Simulation summary

Q: What does r²SCAN give for CaZrZn (I4/mmm, No. 139)?
A: The ε_2^inter(3 eV) is 6.9 and the ε_2^inter(5 eV) is 5.4.